First-principles data

4H-SiC, Be at the C position, C(k) site, total magnetization 3 μ_B (q = +1) and 2 μ_B (q = 0) by HSE (remark: one charge is never the lowest (negative U); the same atoms are lower as another defect; the spin is unsure; such barriers missed their lab check, and real ones can be far lower) -> non-radiative electron-capture barrier by Marcus theory, starting from charge state +1 1.34 eV, classical activation energy for hole capture at charge 0, from the CC diagram 0.28 eV, Marcus barrier for hole capture in charge state 0 0.24 eV
halite-type GaN with indium replacing 41.7% of the host cations, stress-free, Ga₂₈In₂₀N₄₈ SQS supercell, one configuration by r2SCAN+rVV10 (remark: this method missed its lab check) -> energy difference from the wurtzite phase, E − E_wurtzite 660.2 meV per formula unit
amorphous indium gallium oxide with an atomic In:Ga ratio of 1:1, O atom (neighbours In at 2.12 Å (which has 5 O), In at 2.19 Å (6 O), In at 2.22 Å (6 O), Ga at 2.22 Å (5 O)), sample 2, generated by quenching, no defect introduced, smeared by 1 eV, energy axis anchored to the peak position measured for ZnO by LAK with a full core hole on r2SCAN geometries (remark: such values missed their lab check; a learned potential made the glass) -> oxygen K-edge XAS onset (0.25 Mb cross-section threshold) 531.22 eV, O K-edge absorption centroid position in the 528–548 eV window 538.25 eV, energy of the 1st of 2 peaks in the oxygen K-edge X-ray absorption spectrum 532.5 eV, energy position of oxygen K-edge XANES peak 2 of 2 539.5 eV
gaseous W(OH), name: hydroxotungsten by ωB97X-D3(BJ) (remark: a ground state's spin is unsure) -> ω_1 (harmonic, 3 modes in ascending order) 706 cm⁻¹, ω_2 (harmonic, 3 modes in ascending order) 764 cm⁻¹, ω_3 (harmonic, 3 modes in ascending order) 3775 cm⁻¹
thermal ALD, film: NbSi₂, starting surface: NbSi₂(10-12), Si-terminated, pulse sequence: Nb(CH₃)₃Cl₂, SiH₂Cl₂, doses: 10 Pa for 2 s then 100 Pa for 10 s, with 5 s purges by a mean-field microkinetic model on rev-vdW-DF2 (worse than guessing on published processes) (remark: this model missed its lab check; the model has no sink for the precursor's carbon, so any that stays limits growth; some by-products' volatility is assumed; whether it grows is reversed if a metal atom can join or leave the film with one halogen; saturation is unsure, as dense layers rebuild the surface; no growth of NbSi2; that may be false, as this functional puts deposition too far uphill) -> net growth per cycle of niobium at a deposition temperature of 300 °C 0.025 atoms/nm², net growth per cycle of silicon at a deposition temperature of 300 °C 0.051 atoms/nm²
clean Ru(0001) surface, reaction [C4H9S]* + HfI4 → I* + [C4H9S]HfI3 at a full inhibitor layer of butanethiol (bound by BuSH → C4H9S* + ½ H2; 5.7 per nm²), less one molecule per cell,, slab cell with a surface area of 1.57 nm² by optB88-vdW//r2SCAN+rVV10 (remark: not checked against measurements; the separated products may be too high) -> reaction energy from the separated reactants to the separated products 0.33 eV
S-adsorbed Ir(111) (θ = 5.2 S/nm², initially adsorbate-free surface), removal of one surface atom as Ir(g), A = 0.76 nm² per surface cell by rev-vdW-DF2//r2SCAN+rVV10 (remark: not checked against measurements; an upper bound) -> lowest removal energy found among the sites, with any ligands supplied by the surface 9.40 eV
monoclinic HfO₂ (P2₁/c, monoclinic), Mg at the Hf position, net charge -2 e by HSE -> separation between magnesium and its 7th closest neighboring oxygen atom 2.48 Å, bond-stretching force constant k between Mg and its 7th closest O atom -1.7 eV/Å²
gas-phase reaction SiH3N(C(CH3)(NCH(CH3)2))(CH(CH3)2) → SiH3N(C(CH3)(NCH(CH3)2))(CHCH3) + CH3 by RPBE//PBE0-D3(BJ) (remark: not checked against measurements) -> heat of reaction, ΔH, at 298 K 255.6 kJ/mol
neodymium-doped tetragonal HfO₂ (space group P42/nmc) with Nd on 6.25% of its cation sites and compensating vacancies on 1.56% of its O sites, lattice-matched to the polar phase's (001) plane under -2% biaxial strain, own minimum-energy orientation, cation disorder from a single Hf₃₀Nd₂O₆₃ SQS by r2SCAN+rVV10 (remark: this method missed its lab check; the tetragonal cell is distorted, and is tetragonal only on average) -> tr(ε^S)/3 (static, relative) 32.3, clamped out-of-plane static dielectric constant with the c axis lying in the film plane 35.5, lowest principal low-frequency permittivity at constant strain, electronic plus ionic 22.5, middle principal static relative permittivity at fixed strain 35.0, ε_max^S (static, largest principal value) 39.4
gas-phase DEA reaction e⁻ + CH₂FCH₂F → CH₂F⁻ + CH₂F, parent molecule: 1,2-difluoroethane by r2SCAN-D4//ωB97X-D3(BJ) (remark: not checked against measurements) -> 0 K thermochemical limit for the reaction 3.58 eV
gas-phase ion-pair formation e⁻ + Cu(CNMe) → Cu⁺ + CNMe⁻ (as loosely held pieces) + e⁻, CNMe: methyl isocyanide by PBE0-D3(BJ)//ωB97X-D3(BJ) (remark: not checked against measurements) -> 0 K thermochemical limit for the reaction 9.06 eV
a-InGaZnO (In:Ga:Zn = 2:1:1), O atom (bonded to 2 In and 1 Ga; 2.84 Å from the defect) at an O vacancy holding one H (charge -1; as H on metal; the missing O was bonded to 2 In and 1 Ga; nearest metals Ga at 1.5 Å, In at 1.7 Å, In at 2.3 Å, Ga at 3.8 Å and In at 3.9 Å) by r²SCAN (remark: not checked against measurements; a learned potential made the glass; metals trap two of the electrons, and in HSE06 such forms are almost never as stable as charge +1; without the cell's charged background, about 0.2 eV higher per unit of positive charge; with the core hole its sign may differ) -> initial-state oxygen 1s core-electron binding energy minus its mean value in the film without defects -0.27 eV, change in the atom's initial-state O 1s binding energy on introducing the defect -0.06 eV
gas-phase addition pathway from MoOCl₄ + H₂O to Mo(OH)₂Cl₄ by transition-state theory with Eckart tunneling on CCSD(T)//ωB97X-D3(BJ) (remark: not checked against measurements; may be far slower at low pressure; its basis overbinds saddles with such heavy atoms, so the barrier is probably too low) -> base-10 logarithm of the limiting high-pressure rate constant k_∞ in cm³ molecule⁻¹ s⁻¹ at 100 °C -31.3, base-10 logarithm of the limiting high-pressure rate constant k_∞ in cm³ molecule⁻¹ s⁻¹ at 200 °C -27.6, base-10 logarithm of the limiting high-pressure rate constant k_∞ in cm³ molecule⁻¹ s⁻¹ at 300 °C -25.1, base-10 logarithm of the limiting high-pressure rate constant k_∞ in cm³ molecule⁻¹ s⁻¹ at 400 °C -23.3
Bi on free-standing 1L h-BN with a V_B whose 3 under-coordinated rim atoms are replaced by O by HSE06+rVV10 on r2SCAN+rVV10 geometries (remark: not checked against measurements; assumes that the spin changes freely) -> through-sheet diffusion barrier from where the atom lands 6.11 eV
gas-phase reaction Mg(NEtMe)2 → Mg(NEtMe) + NEtMe by a collision-limit estimate on CCSD(T)//PBE0-D3(BJ) (remark: not checked against measurements) -> upper-limit estimate of log10(k_∞ / s⁻¹) at T = 200 °C -13.0, upper-limit estimate of log10(k_∞ / s⁻¹) at T = 300 °C -7.3, upper-limit estimate of log10(k_∞ / s⁻¹) at T = 400 °C -3.2
zircon-type HfSiO₄, Sb at the Hf position, most stable geometry for each charge state by HSE (remark: not checked against measurements) -> relaxation volume in charge state +1 with the Fermi level at the valence band maximum -4.7 Å^3, defect relaxation volume in charge state +1 at E_F = E_CBM -0.7 Å^3, strain derivative of the defect formation energy, dE_f/dε, for biaxial tension in the (001) plane, q = +1, E_F at the VBM 124 meV/%, rate of change of formation energy with axial tensile strain, stress applied along [100] only, charge +1, electron chemical potential at the valence band maximum 59 meV/%
reaction 60/13 Al3Ta(s) + [Al(N(CH3)2)3]2(g) → 32/13 Al4C3(s) + 6 AlN(s) + 60/13 TaC(s) + 18 H2(g) by RPBE//rev-vdW-DF2 (remark: this method missed its lab check, putting depositions too far uphill) -> electronic energy change of the reaction, ΔE -7.27 eV, reaction free energy ΔG(T = 200 °C, p_i = 1 bar for each gas) -20.33 eV, reaction free energy ΔG(T = 300 °C, p_i = 1 bar for each gas) -22.18 eV, reaction free energy ΔG(T = 400 °C, p_i = 1 bar for each gas) -24.09 eV
pre-reactive complex for MoCl₅ + Si(OH)₂(OSiH₃)₂ → Mo(OSi(OH)(OSiH₃)₂)Cl₄ + HCl (gas phase), doublet; second reactant: a molecular model of a geminal silanol; surface modeled: silica by ωB97X-D3(BJ) -> H-Cl internuclear distance for the bond formed in going from reactants to products 2.81 Å, Mayer bond order (MBO) of the H–Cl bond created during the reaction 0.00
P63mc 4H-SiC with 2.08% Sb occupancy of the Si sublattice (1.0×10²¹ cm⁻³), neutral dopant in a periodic supercell, hexagonal site with 4 C neighbors, undoped r2SCAN lattice parameters, 3m site symmetry, without SOC by HSE06 on r2SCAN geometries (remark: this method missed its lab check; another form is close in energy, and other methods may prefer it) -> theoretical band-gap change ΔE_g for jellium electron doping of the pure host to the same carrier concentration -0.034 eV, optical effective mass of the undoped host with the same number of electrons added in a jellium background 0.416 m_e, unscreened Drude plasma energy with the dopants replaced by jellium at the same free-electron density 1.83 eV
the gas-phase reaction WBr4 + SiH4 → WHBr3 + SiH3Br by transition-state theory on ωB97M-V//PBE0-D3(BJ) (remark: not checked against measurements; oxidative addition wasn't searched) -> lg(k′/s⁻¹) at 200 °C and 100 Pa coreactant partial pressure, pseudo-first-order -5.6, lg(k′/s⁻¹) at 300 °C and 100 Pa coreactant partial pressure, pseudo-first-order -4.0, lg(k′/s⁻¹) at 400 °C and 100 Pa coreactant partial pressure, pseudo-first-order -2.9
MgO(111) (hydroxylated, bridging OH: 13.1 nm⁻²), surface O atom (bonded to 2 H and 3 Mg; donating an H bond to Cl, donating an H bond to O; 0.2 Å above the adsorbate-free surface's top heavy atom) beside intact adsorbed TiCl4, surface concentration Γ = 1.09 nm⁻² by HSE06 ΔSCF on r2SCAN+rVV10 geometries (remark: its lab check passed, but had no case like this; a bond of the surface opens) -> O 1s binding energy (referenced to the vacuum level of the adsorbate-free surface, calibrated to one measured line) 536.22 eV, XPS chemical shift of O 1s from the substrate component 4.13 eV
wurtzite BeO (P63mc), Zn on Be's site, charge -2, no free-carrier scattering, 1e20 defects/cm³, averaged over directions by PBEsol (partly with r2SCAN force constants) + T-matrix and Boltzmann transport (remark: the same calculation in r2SCAN missed its lab check on dopants that give free carriers; the defect's scattering is probably a little low) -> phonon thermal conductivity at 300 K with defect-induced force-constant changes but no mass difference 126 W/(m K)
wurtzite ZnO (P63mc), interstitial F, charge -1 by r²SCAN -> nearest-neighbor F–Zn distance (3 Zn atoms) 2.03 Å, F–Zn bond-stretching force constant (3 nearest Zn neighbours) 4.6 eV/Å², nearest-neighbor F–O distance (3 O atoms) 2.38 Å, F–O bond-stretching force constant (3 nearest O neighbours) 5.4 eV/Å², d(F–Zn) for the 4th–6th nearest Zn atoms 2.49 Å, F–Zn stretching force constant for the 4th to 6th nearest Zn atoms -0.2 eV/Å²